First-principles data

When fcc La in No. 225 (r2SCAN-optimized geometry) is calculated with LAK (remark: the structure isn't fully relaxed; the lattice has imaginary phonons at 295 K in one or more functionals), the product ρλ of resistivity and mean free path (constant mean free path) is 8.17 ×10⁻¹⁶ Ω m².

When polar orthorhombic (Pca21) HfO$_{2}$ with Ce on 6.25% of the cation sites ((111) film, biaxial strain ε = +3%, one Hf$_{30}$Ce$_{2}$O$_{64}$ quasirandom cell, lowest-lying unconstrained +P to −P path found, 32 f.u.) is calculated with r2SCAN+rVV10, the volume per cation site (at the transition state) is 34.44 Å³ and the calculated band gap (at the transition state) is 2.51 eV.